Computed values

Hf1 S2 Se2 Sn1, freestanding sheet / HSE06 (remark: doubtful: so small a gap may close between the k-points) / computed band gap: 0.06 eV
VS (space group Cmcm), on the lattice of VSe / PBE / computed band gap: 0.54 eV
InScAl2N4 (space group P3m1), +1% biaxial strain in the (10-10) plane / rVV10 / computed band gap: 1.39 eV
Si2CGe (space group Pmn21) / rSCAN / computed band gap: 0.00 eV